DFT results

Within PBE+D3(BJ), a nanosheet of InS (space group P63/mmc, hexagonal) (1 ML) is found to have a formation energy from the elements of -0.53 eV/atom.

Within SevenNet-l3i5 (machine-learned potential), TaNO (space group C2/m) is found to have a formation energy from the elements of -1.92 eV/atom.